Computed values

When OH⁻ attack on the Ge-O bond of Ge(OH)$_3$-OH in water (associative pathway, 3 additional explicit waters, etchant concentration 1 mol/L) is calculated with r2SCAN-D4/SMD//B3LYP-D4 (remark: this method missed its lab check; the change with temperature is unreliable), the base-10 logarithm of the per-bond Eyring rate in s⁻¹ at 80 °C and an etchant concentration of 1 mol L⁻¹ is 7.2.
When the reactant complex (RC) for the ligand-exchange reaction HfH$_2$I$_2$ + BH$_3$ → HfH$_3$I + BH$_2$I in the gas phase (calculated as a singlet) is calculated with PW6B95-D3(BJ)//ωB97X-D3(BJ) (remark: not checked against measurements), the H(298 K) − ΣH(free reactants, 298 K) is -245.4 kJ/mol.
We ran DFT (r2SCAN) on a complex of substitutional Au and substitutional Sn (AuSi–SnSi) in Si (overall spin moment 1 μB when the defect charge is 0, 0 μB when it is -1) (remark: the carrier changes its orbital on the way; such barriers missed their lab check, and real ones can be far lower) and found that its classical barrier for electron capture at charge state 0 (configuration-coordinate diagram) is 0.03 eV, its Marcus barrier for electron capture in charge state 0 is 0.02 eV and its Marcus hole-capture barrier, q = -1 is 0.59 eV.
We ran TASK on interstitial H near the Si$_3$N$_4$/GaN interfaces on both polar faces (Ga-face (0001) GaN against a-Si$_3$N$_4$, interface 1, 2.7 Å into the amorphous side, neighbours 1 N (charge +2) or 1 Si (charge -1)) (remark: one site in one model; the defect moves or rebonds away from this site; the H stays a proton, with its electrons on the stack's own atoms; the same calculation in HSE06 missed its lab check) and found that its effective U for charge state +1 is 3.65 eV.
We ran binary-encounter-Bethe (BEB) theory on G0W0 levels//ωB97X-D3(BJ) on gaseous Bi(vinyl)3 (name: trivinylbismuth) (remark: this method missed its lab check) and found that its σ$_{max}$ (total electron-impact ionization) is 21.5 Å².
When TiAl [P4/mmm] (L10 structure, in tension along [110], other stresses relaxed) is calculated with DFT (r2SCAN), the deformation energy ΔE at 1% strain in tension is 0.8 meV per atom, the deformation energy ΔE at 2.5% strain in tension is 5.0 meV per atom and the deformation energy ΔE at 5% strain in tension is 18.2 meV per atom.
We ran DFT (r2SCAN) on an O atom (bonded to 3 Ga; to 3 Ga and 1 Zn without the defect; 2.61 Å from the defect) at an O vacancy holding two H (charge +2; as one H on metal and a hydroxyl; the missing O was bonded to 3 Ga; nearest metals Ga at 1.6 Å, Ga at 2.6 Å, Ga at 3.0 Å, Ga at 3.3 Å and Ga at 3.3 Å) in amorphous Ga-Zn-O with Ga:Zn = 5:1 (remark: such values missed their lab check; a learned potential made the glass) and found that its C_Q(¹⁷O) is 5.80 MHz and its electric field gradient asymmetry parameter is 0.29.
When interstitial C near the interface of Al2O3 on 4H-SiC(0001) (2.8 Å into the amorphous Al2O3 from interface 1, the Si face, (0001), of 4H-SiC against Al2O3, bonded to 1 Al + 2 O at charge +2, bonded to 2 Al + 1 H + 1 O at charge -2, Fermi level at the VBM of 4H-SiC, against graphite) is calculated with HISS (remark: one site in one model; not checked against measurements), the ΔH$_f$ (q = +1) is 2.70 eV.
When polar orthorhombic (Pca21) HfO2 with Sc on 12.5% of the cation sites and compensating vacancies on 3.12% of the O sites ((001) film at +2% biaxial strain, one quasi-random Hf28Sc4O62 cell, uniform polarization reversal with oxygen crossing the cation planes, through Pbcm) is calculated with DFT (LDA) (remark: not checked against measurements; includes an atom's hop to another site), the energy barrier for polarization reversal is 156.1 meV per formula unit, the end-point energy difference of the switching path (final minus initial) at fixed dopant arrangement is 12.6 meV per formula unit and the c-axis spontaneous polarization, half the polarization change on switching is 67.8 μC cm⁻².
When arsenic atom replacing sulfur in a free-standing 1T-PtS$_2$ monolayer is calculated with hybrid DFT (HSE06) (remark: a charge is only barely stable; such values missed their lab check), the (0/1+) CTL above the VBM is 0.11 eV, the (0/1+) CTL below the CBM is 2.58 eV and the defect level ε(+1/0) with respect to the vacuum level is -6.91 eV.
When the recoil ejection of SiHO from the surface of Si$_{0.5}$Ge$_{0.5}$ (100) (2×1) dimer-reconstructed surface, one H per dimer atom, with 0.8 extra O/nm² (kick along the outward normal to the group SiHO as a whole with ligands that it shared with its neighbours, which has 1 Si-Si, 1 Si-Ge and 1 O-Si bonds to the surface and whose Si lies 1.38 Å below the highest atom, 1.22 nm² cell at 0 K, one trajectory after a recoil of 10.59 eV) is calculated with r2SCAN molecular dynamics, the height gain of the SiHO after 90.25 fs is 3.52 angstrom, the height gain of the SiHO after 112.59 fs is 4.02 angstrom and the height gain of the SiHO after 136.32 fs is 4.50 angstrom.
When a Zn atom (bonded to 4 O at 1.94 to 2.08 Å) in In-Ga-Zn oxide (amorphous, 1:3:6 metal atomic ratio) (pristine, quenched model 7) is calculated with HSE06 on r2SCAN geometries (remark: such values missed their lab check; a learned potential made the glass), the ⁶⁷Zn quadrupole coupling C_Q (eQV_zz/h) is 19.0 MHz.